Computed values

[HSE06] tetragonal Al2In2CaBaTe8 (P422, #89), -3% (001) biaxial strain: calculated E_g = 1.23 eV
[r2SCAN] kotulskite (palladium monotelluride), +2.4% (10-10) biaxial strain, out-of-plane dimension fixed (remark: without LO-TO splitting): highest phonon wavenumber at q = 0 (without LO–TO splitting) = 142 1/cm
[LDA] rhombohedral CdBaSe2O6 (R-3, #148): hole eff. mass (directional harmonic avg.) = 2.442 m₀
[r2SCAN] Sr2MnO2Cl2 (I4/mmm), +1.6% uniaxial strain along [001], other dimensions held: net spin moment = 0.71 μB per atom
[WC] cubic dicesium sulfide (Fm-3m, #225): calculated direct band gap = 2.670 eV
[BLYP] SnPb4Se2Te3 (R3m) (remark: doubtful): average electron effective mass = 0.13 m₀
[HSE06] orthorhombic Zn2Pt3CdMg2 (Immm, #71): heat of formation = -0.68 eV per atom
[HSE06] cubic V4NbZr (F-43m, #216), lattice fixed to that of TaNbV4: DOS near E_F (about ±0.2 eV) = 1.381 states/eV per atom
[PBEsol] triclinic Mo8W2NbTa (P-1, #2), +2.4% (100) biaxial strain, out-of-plane dimension fixed: frequency of the lowest Γ-point optical mode (negative values denote imaginary frequencies) = 113.8 1/cm
[PBEsol] tetragonal InCoMn2 (P4mm, #99) (remark: doubtful; without LO-TO splitting): highest phonon wavenumber at q = 0 (without LO–TO splitting) = 264 1/cm
[AM05] hexagonal SnInZn6 (P-6m2, #187): heat of formation = 0.14 eV per atom
[r2SCAN] monoclinic Os2O5 (C2/m, #12): DOS near E_F (about ±0.2 eV) = 0.323 states/eV per atom